Calculated properties

## bare Ir(111), surface Ir atom (bonded to 9 Ir, and to C of the adsorbate; 0.1 Å above the adsorbate-free surface's top heavy atom) beside the adsorbed product of the step Ru(EtCp)2 → Ru(EtCp)* + EtCp*, coverage 0.98 per nm²
PBEsol ΔSCF on r2SCAN+rVV10 geometries results
remark: its lab check passed, but had no case like this; the product may have lower forms
Ir 4f7/2 binding energy (referenced to the Fermi level, calibrated to one measured line): 60.50 eV
XPS chemical shift of Ir 4f7/2 from the substrate component: -0.31 eV